First-principles data

We ran r²SCAN+rVV10 on Ge (111) deposited on t-HfO2 (101), lattice match 2 and found that its ideal work of separation (W_sep) is 0.909 J/m², its closest atomic contact across the interface is 1.93 angstrom and its interface dipole barrier is 1.53 eV.